Computed values

Calculations on AgAuS (space group C2/c, no. 15) with r²SCAN+D4 (remark: doubtful: it includes the strain energy of another functional's geometry) yield a ΔE vs. P21/m order of 6.636 meV atom⁻¹.
With revPBE0, we obtain for TeAsI (space group Pm, no. 6) (Pm order with 67% unlike pairs) (remark: doubtful: it includes the strain energy of another functional's geometry) a ΔE vs. P21/m order of 171.5 meV atom⁻¹.